Ir (Fm-3m) (in shear on (001) along [110], other stresses relaxed) was studied in r²SCAN, where its modulus of rigidity at low strain equals 278 GPa. dissociative electron ionisation of an isolated HfCl2(NH2)2 molecule into HfCl2(NH2)⁺, neutral NH2 and 2 outgoing electrons was studied in ωB97M-V//ωB97X-D3(BJ) (remark: not checked against measurements), where its 0 K thermochemical limit for the reaction equals 11.72 eV. AlPtZr (P-62c, no. 190) (at the r2SCAN equilibrium geometry) was studied in LAK + Boltzmann transport with a constant mean free path (remark: the same calculation in r2SCAN missed its lab check; so anisotropic that a polycrystal's value can lie far from the mean), where its n_H(295 K) from the magnitude of the mean Hall coefficient equals 0.748 ×10²² cm⁻³ and its Hall-effect mobility at 295 K per nm of carrier mean free path equals 3.42 cm²/(V s). Within DLPNO-CCSD(T)/CBS//B3LYP-D4 plus ωB97M-V/SMD solvation, the [B(OH)2F-OSiH3]⁻ + OH⁻ reaction (B–O bond cleavage, aqueous, cluster model of borosilicate glass) (1 M etchant, +3 explicit H2O, dissociative route) (remark: this method missed its lab check; continuum solvation is poor at so high a charge) is found to have a G_rel of the reactant complex (RC) at 25 °C, with the infinitely separated reactants set to zero of 33.0 kJ/mol, a Gibbs energy of the first transition state relative to the separated reactants (B-O breaks, 25 °C) of 79.3 kJ/mol, a G_INT − ΣG(isolated reactants) at 25 °C for the bond-broken intermediate with the vacated site unoccupied of 38.4 kJ/mol, a Gibbs free energy of TS2 (B–O bond formation and 2 H transfers) relative to the separated reactants at 25 °C of 83.4 kJ/mol and a Gibbs energy ΔG of the post-reactive complex relative to the reactants at infinite separation (25 °C) of 6.1 kJ/mol.